Simulation summary

Compound	Space group	Functional	Calculated density [g/cc]	ΔE vs. competing phases [meV atom⁻¹]	E_coh [eV atom⁻¹]	Total density of states (TDOS) at EF [per eV per atom]
U3BN	Cmcm	r2SCAN+rVV10	14.57	385	6.24	1.12